{"formula": "elpasolite Cs2NaLuCl6", "case": "start: HSE06", "xc": "G0W0 from HSE06", "minimum direct G0W0 band gap (HSE06 starting point) [eV]": 8.77, "smallest vertical gap relative to the band gap Eg, both from HSE06-based G₀W₀ [eV]": 0.00}
{"formula": "ReIrGa2Al2", "sg": "F222, No. 22", "case": "start: HSE06", "xc": "G0W0 from HSE06", "minimum direct G0W0 band gap (HSE06 starting point) [eV]": 1.96, "smallest vertical gap relative to the band gap Eg, both from HSE06-based G₀W₀ [eV]": 0.67}